HSE predicts that rhombohedral Ba2Pt3 in R-3m, rhombohedral has an E_form of -0.77 eV/atom.
r²SCAN predicts that Pb2Zn2Se3Te in C2 has an E_form of -0.55 eV/atom.
HSE predicts that tetragonal Sc3VRu4 in P4/mmm, tetragonal has a volume per atom of 15.4 Å³ per atom.
HSE06+D3(BJ) gives alpha-AuO2F6 (at 1 GPa) a net magnetization of 0.11 Bohr magnetons per atom.
r²SCAN gives tetragonal RbNa2TeF in P4/mmm, tetragonal an effective mass of electrons of 0.27 m_e.
OFR2 gives Zr4Fe4AlGa in C2/m a volume per atom of 15.7 Å³ per atom.
GGA-PBEsol gives trigonal Al8N5P3 in P3m1, trigonal a bulk modulus B0 of 127 GPa.
r²SCAN predicts that tetragonal Zn8PdPt in P4/m, tetragonal has a density of electronic states g(E) within roughly 0.2 eV on either side of the Fermi level of 0.199 states/eV per atom.